Within DFT (PBEsol), CaSrZrSnO6 [P4/mmm] is found to have a formation energy per atom of -2.78 eV/atom.
An atomically thin sheet of Sb2Te3 (uniaxial strain εxx = -0.8%, x ∥ shortest lattice vector) was studied in DFT-LDA, where its calculated direct gap Eg,dir equals 0.860 eV.
InGa2PBi2 [I-4m2] was studied in SCAN, where its N(E) within ~0.2 eV of EF equals 0.127 states/eV per atom.
ordered Cd0.25Zn0.75O [Cm] (+2% biaxial strain parallel to (100), zero out-of-plane strain) was studied in PBE+D3, where its electron effective mass equals 0.08 m₀.
Within DFT (PBE), Nb2C [P-3m1] (with the lattice vectors of Sc2C) is found to have a N(E) within ~0.2 eV of EF of 0.939 states/eV per atom and a mean carrier speed at the Fermi energy of 2.156 10⁵ m/s.
Within DFT (PBE), LaBiAl2O6 [P4/mmm] (with the lattice vectors of LaYAl2O6) is found to have an avg. NN distance rNN of 2.035 Å and an average distance from the Bi site to its 12 nearest neighbors of 2.662 Å.
Ti4IrNi3Si4 [Pm] was studied in optB86b-vdW, where its N(E) within ~0.4 eV of EF equals 0.633 states/eV per atom.
ZrSiC2 [P3m1] ((0001) biaxial strain, ε = +1%) was studied in MACE-MPA-0 (machine-learned potential), where its wavenumber of the lowest-lying optical phonon at the Brillouin zone centre (negative if imaginary) equals 28.94 cm-1.